Simulation summary

## NbCu₂ in #191
derived from VASP (r2SCAN) and from the RPA on formation and cohesion (on r2SCAN's orbitals) results
absolute difference between the RPA and DFT formation energies: 0.001 eV per atom

## rutile OsO₂
derived from our DFT code (r2SCAN) and from the RPA on formation and cohesion (on r2SCAN's orbitals) results
absolute difference between the RPA and DFT formation energies: 0.108 eV per atom

## TiNb₂C₃ in #164
derived from our DFT code (r2SCAN) and from the RPA on formation and cohesion (on r2SCAN's orbitals) results
absolute difference between the RPA and DFT formation energies: 0.00 eV per atom

## Li₆MgGa₂ in #166
derived from VASP (r2SCAN) and from the RPA on formation and cohesion (on r2SCAN's orbitals) results
absolute difference between the RPA and DFT formation energies: 0.012 eV per atom

## Hf₄Al₃ in #191
derived from VASP (r2SCAN) and from the RPA on formation and cohesion (on r2SCAN's orbitals) results
absolute difference between the RPA and DFT formation energies: 0.068 eV per atom

## HfZnAl in #74
derived from VASP (r2SCAN) and from the RPA on formation and cohesion (on r2SCAN's orbitals) results
absolute difference between the RPA and DFT formation energies: 0.091 eV per atom

## ScGa7N8 in Cm
derived from our DFT code (r2SCAN) and from the RPA on formation and cohesion (on r2SCAN's orbitals) results
absolute difference between the RPA and DFT formation energies: 0.033 eV per atom

## Y₃SiS₂ in #71
derived from VASP (r2SCAN) and from the RPA on formation and cohesion (on r2SCAN's orbitals) results
absolute difference between the RPA and DFT formation energies: 0.022 eV per atom

## AgZnAl in #156
derived from VASP (r2SCAN) and from the RPA on formation and cohesion (on r2SCAN's orbitals) results
absolute difference between the RPA and DFT formation energies: 0.018 eV per atom

## NaCl-type YS
derived from ABINIT (r2SCAN) and from the RPA on formation and cohesion (on r2SCAN's orbitals) results
absolute difference between the RPA and DFT formation energies: 0.022 eV per atom

## Mg₂Cu₃Zn in #166
derived from VASP (r2SCAN) and from the RPA on formation and cohesion (on r2SCAN's orbitals) results
absolute difference between the RPA and DFT formation energies: 0.02 eV per atom

## Y₃Zr₂N₄ in #164
derived from our DFT code (r2SCAN) and from the RPA on formation and cohesion (on r2SCAN's orbitals) results
absolute difference between the RPA and DFT formation energies: 0.096 eV per atom

## Li₂Pt in #191
derived from VASP (r2SCAN) and from the RPA on formation and cohesion (on r2SCAN's orbitals) results
absolute difference between the RPA and DFT formation energies: 0.051 eV per atom

## RuB in P-6m2
derived from VASP (r2SCAN) and from the RPA on formation and cohesion (on r2SCAN's orbitals) results
absolute difference between the RPA and DFT formation energies: 0.06 eV per atom

## HfRh6Si3P in P-6m2
derived from VASP (r2SCAN) and from the RPA on formation and cohesion (on r2SCAN's orbitals) results
absolute difference between the RPA and DFT formation energies: 0.089 eV per atom

## Bi₂O₃ in #114
derived from our DFT code (r2SCAN) and from the RPA on formation and cohesion (on r2SCAN's orbitals) results
absolute difference between the RPA and DFT formation energies: 0.015 eV per atom